Computed values

NbW<sub>2</sub>AlN<sub>4</sub> (11-20) surface (P3m1, No. 156), 4.5 Å film; DFT (PBEsol); surface formation energy: 1.67 J/m2
NbMoSi (Pnma); DFT (r2SCAN); E<sub>f</sub>: -0.53 eV per atom
WMoS4 (Cmm2), sheet, 3 layers; r2SCAN+D3(BJ); mean distance to the closest neighbouring atom: 2.400 Å; distance between the outermost atomic planes: 15.70 Å; mean layer spacing: 6.292 Å
Li2O (P42/mnm), (100) surface, 10.7 Å film; r2SCAN+D4; ionization potential: 3.34 eV
MgMn<sub>4</sub>ZnSe<sub>6</sub> (Amm2, No. 38); DFT (PBEsol) (remark: doubtful: the cell and its end members may not have kept one structure); ΔH<sub>mix</sub> relative to MgMn<sub>5</sub>Se<sub>6</sub> (P-62m) and MgZn<sub>5</sub>Se<sub>6</sub> (P-62m): -2.925 meV/atom
ThNiAl (P-62m, No. 189); hybrid DFT (HSE06); calculated VBM–CBM gap: 0.00 eV
KInP (C2/m, No. 12), neutral V<sub>P</sub> defect, 36-atom cell, from the pure elements; DFT (r2SCAN) (remark: doubtful); energy of formation: 2.15 eV
Mg2InSbO6 (R3); DFT (r2SCAN); E<sub>f</sub>: -2.25 eV per atom
Fr<sub>3</sub>OI (P6<sub>3</sub>/mmc, No. 194); hybrid DFT (HSE06); calculated largest energy gap near the Fermi level: 2.342 eV; calculated E<sub>LUMO</sub> − E<sub>HOMO</sub>: 2.342 eV
Zr<sub>7</sub>C<sub>3</sub>N<sub>4</sub> (Cm, No. 8); N12; density of states within about 0.4 eV of the Fermi energy: 0.237 states/eV per atom
InAl4Sb5 (I-4m2), (100) surface, 6.6 Å film; MGGAC; EA: 4.85 eV
MgMnSi (P4/nmm), (100) surface, 5.7 Å film; MACE-MPA-0 (machine-learned potential); surface formation energy: 1.28 J/m2